First-principles data

Al4InBN6 in Cm was studied in DFT-HSE06, where its calculated band gap equals 3.7 eV. Within HISS, GaNiMn in P63/mmc is found to have a calculated band gap of 0.0 eV. MoVTi2Se8 in Pmm2 was studied in DFT (LDA) (remark: doubtful: it includes the strain energy of another functional's geometry), where its energy of formation equals -0.8 eV/atom. PdCoSi4 in R-3m was studied in PET-OMat-S (machine-learned potential), where its energy of formation equals -0.3 eV/atom. C6H2Cl2O4 in P21/c was studied in DFT-r2SCAN, where its hole mass (harmonic mean over directions) equals 2.900 m_e. NiSrSeO6 in P312 was studied in DFT-PBEsol, where its mean electron mass equals 2.00 m_e. Within DFT-r2SCAN, Al6Cu6Ti in Immm is found to have a density of states within about 0.4 eV of the Fermi level of 0.313 states/eV per atom. A sheet of TiReSe4 was studied in DFT-r2SCAN, where its work function equals 5.4 eV.